Calculated properties

GGA-PBE gives GaAs (+2% biaxial (110) strain at constant perpendicular cell length) (remark: doubtful: the gap is so narrow that the bands may be crossed or inverted) a calculated band gap of 0.11 eV. When unstrained GaAs (F-43m) is measured, the band gap is 1.43 eV (bulk).